Calculated properties

Im-3m Ta(110) on Ibam SiSe2(010) by r²SCAN+rVV10 with HSE06 band edges (remark: this method failed a lab check: a barrier's change between two metals on one substrate) -> n-type Schottky barrier height 1.55 eV, p-type Schottky barrier height 1.11 eV
indium(101) coating on alumina(0001) (corundum type) by r²SCAN+rVV10 with HSE06 band edges -> n-type Schottky barrier height 4.86 eV